Computed values

r2SCAN meta-GGA gives Mo at the Σ = 9 (114)[1-10] symmetric tilt grain boundary in bcc W (GB solute coverage = 1.17 atoms nm⁻²) (remark: this method missed its lab check) a lowest segregation energy E_seg,min with respect to the most stable solute site in bulk W (negative if bound) of -0.20 eV.